DFT results

| compound | symmetry | case | method | remark | result |
|---|---|---|---|---|---|
| alpha-quartz SiO2 | P3221 | As on Si's site next to P on Si's site, charge -1, spin 1/2, about C1 symmetry, nucleus: As with 3 O at 1.82 to 2.07 Å, part of the defect and with the most spin | DD-PBE0 on HSE06 geometries | this charge is never the stable one | quadrupole coupling eQVzz/h of ⁷⁵As -267 MHz; net spin on the atom (in its Voronoi cell) 0.700 electrons |
| gaseous TaBr2 | - | name: tantalum dibromide | ωB97M-V without VV10//ωB97X-D3(BJ) | a ground state's spin is unsure | dipole moment 0.00 D |
| Σ19 (331)[1-10] symmetric tilt grain boundary in rock-salt HfN | - | - | DFT (PBEsol) | not checked against measurements | work of separation 3.54 J/m² |
| Rh-terminated Pnma Rh2Si(001) with a flat, clean surface | - | as-cut d12 = 0.66 Å, second layer (Si), 1x1 surface unit cell | PBEsol + Boltzmann transport | the same calculation in r2SCAN missed its lab check on pure metals | diffuseness 1 - p of electron scattering (share of drift momentum lost, 0 if specular) 0.273; added resistivity times thickness per surface of a thick film (averaged over current directions) 7.63 μΩ cm nm; added resistivity times thickness per surface of a thick film (current along [010]) 8.09 μΩ cm nm; added resistivity times thickness per surface of a thick film (current along [100]) 7.13 μΩ cm nm; diffuseness 1 - p of electron scattering (share of drift momentum lost, 0 if specular) (before relaxation) 0.262; added resistivity times thickness per surface of a thick film (if it were fully diffuse) 27.92 μΩ cm nm |
| gas-phase reaction Zr(NMe2)3(NEtMe) → Zr(NMe2)2(NEtMe) + NMe2 | - | - | a collision-limit estimate on PBE0-D3(BJ) | not checked against measurements | log10 of an upper bound on the high-pressure rate constant in s⁻¹ (200 °C) -18.9; log10 of an upper bound on the high-pressure rate constant in s⁻¹ (300 °C) -12.1; log10 of an upper bound on the high-pressure rate constant in s⁻¹ (400 °C) -7.3 |
| β-Si3N4 | P63/m | interstitial Fe, net spin 3 μB at charge -1 and 2 μB at charge -2, in a metastable form at charge -2 | HISS | this method missed its lab check | transition level above valence band (-1/-2) 5.76 eV; transition level below conduction band (-1/-2) 0.86 eV |
| isolated slab with 6 metal-atom layers built from bulk ferroelectric Pca21 HfO2 in the (010) orientation | - | polar axis ∥ c, biaxial strain ε = +1.5%, uncapped | r2SCAN+rVV10 | not checked against measurements; it may have no barrier to the lower form; only metastable | mean bond length of O bound to 2 cations (at the surface) 1.97 Å; mean Bader charge of O bound to 2 cations (at the surface) -1.22 e; mean bond length of O bound to 4 cations (at the surface) 2.23 Å; mean Bader charge of O bound to 4 cations (at the surface) -1.37 e |
| the reaction SiHCl2* → SiHCl* + Cl* on Si-terminated MnP-type RhSi(011) (axes b < a < c) | - | - | harmonic transition-state theory on rev-vdW-DF2 | this method missed its lab check on barriers | log10 of the forward rate constant in s⁻¹ (200 °C) 12.2; log10 of the forward rate constant in s⁻¹ (300 °C) 12.3; log10 of the forward rate constant in s⁻¹ (400 °C) 12.4; log10 of the backward rate constant in s⁻¹ (300 °C, per site at unit coverages) 9.7 |